Computed values

Within LDA, Ti$_{3}$SeS$_{5}$ (P31m, #157) is found to have a density of states within about 0.4 eV of the Fermi energy of 0.298 states/eV per atom. CdAlSbSe (R3m) was studied in PBEsol, where its calculated E$_{gap}$ equals 0.4 eV.